Calculated properties

crystal	space group	measured	method	remark	formation energy per atom [eV per atom]
Ga2SrAs2	#166	-	HSE06	doubtful: it includes the strain energy of another functional's geometry	-0.75
MnTe2	#164	MnTe2 (Pa-3): formation enthalpy -30 kcal/mol, or -0.434 eV/atom (298 K)	r2SCAN+rVV10	-	-0.41
V3CrP4	#6	-	PBEsol	-	-0.85
Zn2Ge	#225	-	rSCAN	doubtful: it includes the strain energy of another functional's geometry	0.09